harmonic transition-state theory on RPBE//rev-vdW-DF2 run on *CH2C(O)CHCHC(CC)CC + *O → *CH2C(O)CHCC(CC)CC + *OH on Ru(10-11) finished: base-10 logarithm of the per-site forward rate constant in s⁻¹ at 200 °C and unit coverages = -8.5, base-10 logarithm of the per-site forward rate constant in s⁻¹ at 300 °C and unit coverages = -4.6, base-10 logarithm of the per-site forward rate constant in s⁻¹ at 400 °C and unit coverages = -1.9, log10 of the backward rate constant in site⁻¹ s⁻¹ at 300 °C and unit coverages = 2.0
harmonic transition-state theory on rev-vdW-DF2 run on the reaction NH* → H* + N* on Mo(111) (remark: this method missed its lab check on barriers) finished: log10 k_fwd (s⁻¹) at 200 °C = 6.6, log10 k_fwd (s⁻¹) at 300 °C = 7.8, log10 k_fwd (s⁻¹) at 400 °C = 8.6, log10 of the backward rate constant in site⁻¹ s⁻¹ at 300 °C and unit coverages = 3.5
harmonic transition-state theory on optB88-vdW//rev-vdW-DF2 run on the reaction Al(CH3)2Cl* → Al(CH3)Cl* + CH3* on Rh(111) (remark: the same calculation in rev-vdW-DF2 missed its lab check on barriers; it probably has a faster way to split) finished: log10 k_fwd (s⁻¹) at 200 °C = 12.2, log10 k_fwd (s⁻¹) at 300 °C = 12.2, log10 k_fwd (s⁻¹) at 400 °C = 12.3, log10 of the backward rate constant in site⁻¹ s⁻¹ at 300 °C and unit coverages = 9.2, log10 γ at 300 °C, γ = reaction probability per gas-surface collision = 0.0
harmonic transition-state theory on optB88-vdW//rev-vdW-DF2 run on the reaction CH3CHC(O)CHCHCHCH* + O* → CH3CHC(O)CHCHCHC* + OH* on Ir(111) (remark: the same calculation in rev-vdW-DF2 missed its lab check on barriers) finished: base-10 logarithm of the per-site forward rate constant in s⁻¹ at 200 °C and unit coverages = -0.5, base-10 logarithm of the per-site forward rate constant in s⁻¹ at 300 °C and unit coverages = 2.0, base-10 logarithm of the per-site forward rate constant in s⁻¹ at 400 °C and unit coverages = 3.8, log10 of the backward rate constant in site⁻¹ s⁻¹ at 300 °C and unit coverages = 3.9